Calculated properties

We ran GGA-PBEsol on the neutral point defect Va_C (next to 1 Cr and 5 Ti) in CrTi3C2N2 (P4mm, #99) (32 atoms/cell) and found that its density of states N(E) averaged over approximately EF ± 0.4 eV is 0.383 states/eV per atom, its spin polarization ratio near the Fermi energy is -1.53 %, its total spin magnetic moment of the cell is 0.695 Bohr magnetons and its largest atomic spin magnetic moment is 1.888 Bohr magnetons.
When Nb8Al (Fmmm, #69) is calculated with SCAN, the density of states N(E) averaged over approximately EF ± 0.4 eV is 1.003 states/eV per atom.
When the neutral point defect Va_Mo (site 1 of 4) in Zr4Mo4CN7 (Pm, #6) (32 atoms/cell) is calculated with r2SCAN+rVV10, the density of states N(E) averaged over approximately EF ± 0.4 eV is 0.303 states/eV per atom.
We ran r²SCAN on the point defect Hg_Al (13-fold site) in MnNi2Al3 (P4/mmm, #123) (site fraction 1/12) and found that its density of states N(E) averaged over approximately EF ± 0.4 eV is 0.461 states/eV per atom, its spin polarization ratio near the Fermi energy is -6.21 %, its total spin magnetic moment of the cell is 12.67 Bohr magnetons and its largest atomic spin magnetic moment is 3.371 Bohr magnetons.
We ran r²SCAN on the point defect Pb_Bi in Ti6PdBi (Pm-3, #200) (site fraction 1/4) and found that its density of states N(E) averaged over approximately EF ± 0.4 eV is 1.026 states/eV per atom.
When HfCu4Zn (F-43m, #216) is calculated with GGA-PBEsol, the density of states N(E) averaged over approximately EF ± 0.4 eV is 0.293 states/eV per atom.
When the neutral point defect Mg_i in MgAg3Ga3 (R-3, #148) (28 atoms/cell) is calculated with r²SCAN, the density of states N(E) averaged over approximately EF ± 0.4 eV is 0.229 states/eV per atom.
When BaCu3O4 (Cmmm, #65) is calculated with r²SCAN, the density of states N(E) averaged over approximately EF ± 0.4 eV is 0.051 states/eV per atom, the spin polarization ratio near the Fermi energy is 48.79 % and the largest atomic spin magnetic moment is 0.567 Bohr magnetons.